DFT results

formula & symmetry & theory & remark & energy of formation [eV per atom] & measured \\
\hline
Nb2Ru3Al & P4/mmm & PBEsol & - & -0.43 & - \\
In6PAs5 & No. 8 & SevenNet-0 (machine-learned potential) & - & -0.23 & - \\
Ba3Mg2 & No. 123 & N12 & doubtful: it includes the strain energy of another functional's geometry & 0.00 & - \\
In2TiF6 & No. 12 & PBEsol & - & -2.65 & - \\
NaBa3SrTa3O12 & R-3m & HSE06 & - & -2.97 & - \\
Hf3ZrNi4Au2 & Amm2 & PBEsol & - & -0.61 & - \\
Ta2VO6 & No. 12 & HSE06 & - & -2.82 & - \\
MgRuGa & No. 107 & LDA & doubtful: it includes the strain energy of another functional's geometry & -0.22 & - \\
Ti2RuAl3 & P63/mmc & MACE-MPA-0 (machine-learned potential) & - & -0.51 & - \\
CuGa4 & No. 152 & r2SCAN+rVV10 & - & 0.01 & - \\
RhAl3 & No. 62 & PET-OMat-S (machine-learned potential) & - & -0.64 & - \\
Cd2Zn2Te3S & Cm & PBEsol & - & -0.41 & - \\
BaScZn2 & No. 123 & r2SCAN-L & doubtful: it includes the strain energy of another functional's geometry & -0.22 & - \\
Ag3AsO4 & R3c & PBEsol & doubtful: two programs disagree under PBEsol & -0.63 & Ag3AsO4 (P-43n): formation enthalpy -634.3 kJ/mol (298 K) \\
ordered ZrPtSi0.5Ge0.5 & No. 31 & r²SCAN & - & -1.16 & - \\
ordered InP0.25As0.5Sb0.25 & No. 121 & r²SCAN & - & -0.34 & - \\
AgCdInSe3 & No. 8 & vdW-DF3-opt2 & doubtful: it includes the strain energy of another functional's geometry & -0.41 & - \\
Mn2Ni4Zn3 & C2/m & MACE-MPA-0 (machine-learned potential) & - & -0.18 & - \\
W8Sn & No. 139 & PET-OMAD-S (machine-learned potential) & - & 0.17 & - \\
Cs4RbCuSb2 & No. 166 & r²SCAN & - & -0.47 & - \\
ordered W0.5Mo0.5O3 & No. 6 & rev-vdW-DF2 & - & -2.15 & - \\
Ti4MnAu3 & P4/mmm & MS0 & - & -0.56 & - \\
K2LiRhH6 & No. 225 & PET-OMAD-S (machine-learned potential) & - & -0.37 & - \\
Sb3As & R-3m & MACE-MPA-0 (machine-learned potential) & - & 0.01 & - \\
La4GeP2 & No. 63 & r²SCAN & - & -1.34 & - \\
Ca2In3 & No. 43 & HSE06 & doubtful: it includes the strain energy of another functional's geometry & -0.45 & - \\
Hf2Mo2C3 & No. 12 & r2SCAN+rVV10 & - & -0.69 & - \\
WMoSi2 & P4mm & MS-PBEl & doubtful: it includes the strain energy of another functional's geometry & -0.28 & - \\
TaMoB & No. 63 & SevenNet-0 (machine-learned potential) & - & -0.62 & - \\
LiAg3Cl4 & No. 121 & r2SCAN+D4+SOC & doubtful: it includes the strain energy of another functional's geometry & -0.96 & - \\
Fe4CoNi11 & No. 123 & PBEsol & - & -0.08 & - \\
Ti6GeSi2 & No. 189 & r²SCAN & - & -0.70 & - \\